Simulation summary

r2SCAN gives HfTi2AlC4 (Pmmm) a bulk resistivity at room temperature of 23.7 μΩ cm.